We ran r2SCAN meta-GGA on Se substituting for S (site 3 of 4) in LiMoS2 [P-1] (1 in 24) and found that its substitution energy is 0.6 eV.
When an aluminum-on-titanium substitution (AlTi) in Ni3Sn-type InTi3 (1 in 18) is calculated with MACE-MPA-0 (machine-learned potential), the substitution energy is -0.3 eV.
We ran MACE-MPA-0 (machine-learned potential) on a selenium-on-oxygen substitution (SeO) (4-fold site) in 6H-Ba4O9Ta2 [P63/m, No. 176] (1 in 18) and found that its substitution energy is 2.7 eV.
We ran TM on a ruthenium-on-palladium substitution (RuPd) in cubic Al2Pd [Fm-3m, No. 225] (1 in 16) (remark: doubtful: it includes the strain energy of another functional's geometry) and found that its substitution energy is 1.0 eV.
We ran GGA-PBEsol on Br substituting for O (4-fold site) in bridgmanite (MgSiO3) [Pnma] (1 in 24) (remark: doubtful) and found that its substitution energy is 10.6 eV.
We ran r2SCAN meta-GGA on a nitrogen-on-oxygen substitution (NO) (site 4 of 7) in triclinic Ge2Na2O7Zr [P-1, No. 2] (1 in 14) and found that its substitution energy is 5.0 eV.
When an arsenic-on-sulfur substitution (AsS) (site 2 of 6) in triclinic AgBiP2S6 [P-1, No. 2] (1 in 24) is calculated with HSE06 hybrid DFT (remark: doubtful: it includes the strain energy of another functional's geometry), the substitution energy is 1.5 eV.
When a germanium-on-silicon substitution (GeSi) (site 2 of 2) in tetragonal LuNbO8Si2 [I-4, No. 82] (1 in 8) is calculated with r2SCAN+D3(BJ), the substitution energy is 3.5 eV.
We ran HSE06 hybrid DFT on an indium-on-aluminum substitution (InAl) in hexagonal AlC2MoTi2 [P63mc, No. 186] (1 in 8) and found that its substitution energy is 0.6 eV.
We ran GGA-PBEsol on a carbon-on-boron substitution (C_B) in tetragonal B2VW2 [P4/mbm, No. 127] (1 in 12) and found that its substitution energy is 1.9 eV.
When As substituting for Si in A15 Nb3Si [Pm-3n] (1 in 8) is calculated with r2SCAN meta-GGA, the substitution energy is -0.1 eV.
We ran HSE06 hybrid DFT on an antimony-on-tin substitution (SbSn) (site 3 of 3) in triclinic Ge4Sn3 [P-1, No. 2] (1 in 12) (remark: doubtful: it includes the strain energy of another functional's geometry) and found that its substitution energy is 0.6 eV.
When an aluminum-on-silicon substitution (AlSi) in anticotunnite magnesium silicide (1 in 16) is calculated with r2SCAN+SOC (remark: doubtful: it includes the strain energy of another functional's geometry), the substitution energy is 1.0 eV.
When Mg substituting for Nb in GdNbO4 [C2/c] (1 in 4) is calculated with MACE-MPA-0 (machine-learned potential), the substitution energy is 7.1 eV.
When a cadmium-on-silver substitution (CdAg) in hexagonal AgBaPd [P-6m2, No. 187] (1 in 12) is calculated with r2SCAN+D3(BJ), the substitution energy is -0.4 eV.
When an arsenic-on-copper substitution (AsCu) in L12 AuCu3 (1 in 24) is calculated with r2SCAN+rVV10, the substitution energy is 0.7 eV.
We ran GGA-PBEsol on a germanium-on-arsenic substitution (GeAs) (site 2 of 5) in monoclinic As5BGa2In2 [Cm, No. 8] (1 in 15) and found that its substitution energy is 0.8 eV.
When a silicon-on-germanium substitution (SiGe) in triclinic AlAsGeSr2 [P-1, No. 2] (1 in 6) is calculated with GGA-PBEsol, the substitution energy is 0.4 eV.
We ran GGA-PBEsol on a boron-on-carbon substitution (BC) in hexagonal CGaMnMo [P63mc, No. 186] (1 in 8) and found that its substitution energy is -0.1 eV.
When an iodine-on-sulfur substitution (IS) (site 1 of 7) in trigonal Hf3S7SeZr [P3m1, No. 156] (1 in 28) is calculated with HSE06+D3(BJ), the substitution energy is 0.8 eV.
When an yttrium-on-calcium substitution (YCa) (site 1 of 2) in tetragonal Ca2GaInN2 [P4mm, No. 99] (1 in 8) is calculated with PET-OMat-S (machine-learned potential), the substitution energy is -1.6 eV.
We ran HSE06 hybrid DFT on a bismuth-on-tungsten substitution (Bi_W) in tetragonal Cr2VW [P4/mmm, No. 123] (1 in 8) and found that its substitution energy is 2.9 eV.
We ran GGA-PBEsol on a gallium-on-copper substitution (GaCu) in trigonal Al3Cu2 [P-3m1, No. 164] (1 in 12) and found that its substitution energy is 1.6 eV.
We ran WC on a titanium-on-niobium substitution (TiNb) (site 4 of 4) in triclinic MgNb4O10 [P1, No. 1] (1 in 8) (remark: doubtful: it includes the strain energy of another functional's geometry) and found that its substitution energy is -1.1 eV.
We ran r2SCAN meta-GGA on a zinc-on-gallium substitution (ZnGa) in monoclinic Ga2O7Ti2 [P21/c, No. 14] (1 in 8) and found that its substitution energy is 3.1 eV.
When Cd substituting for In in In2GeSiO7 [Cm] (1 in 6) is calculated with HSE06 hybrid DFT (remark: doubtful: it includes the strain energy of another functional's geometry), the substitution energy is 3.8 eV.
When an aluminum-on-tin substitution (AlSn) in Co2Si-type Pd2Sn (1 in 8) is calculated with r2SCAN+D3(BJ)+SOC (remark: doubtful: it includes the strain energy of another functional's geometry), the substitution energy is -0.8 eV.
We ran MS0 on a nickel-on-platinum substitution (NiPt) in cubic AgLaPt4 [F-43m, No. 216] (1 in 16) (remark: doubtful: it includes the strain energy of another functional's geometry) and found that its substitution energy is 0.7 eV.
We ran HSE06 hybrid DFT on Pb substituting for In in ScZrIn [P63/mmc] (1 in 12) (remark: doubtful: the cells may differ in a second way, such as a distortion that only some of them made, so their differences needn't come from the stated change) and found that its substitution energy is -0.3 eV.
When a manganese-on-chromium substitution (MnCr) in monoclinic CrGaTa [C2/m, No. 12] (1 in 12) is calculated with GGA-PBEsol, the substitution energy is -0.2 eV.
When Nb substituting for Sr in cubic perovskite SrFeO3 [Pm-3m] (1 in 8) is calculated with HSE06 hybrid DFT (remark: doubtful: the cell isn't fully relaxed), the substitution energy is -1.9 eV.
When a copper-on-magnesium substitution (CuMg) in tetragonal AgMg2Pt9 [P4/mmm, No. 123] (1 in 4) is calculated with SOGGA11, the substitution energy is 2.0 eV.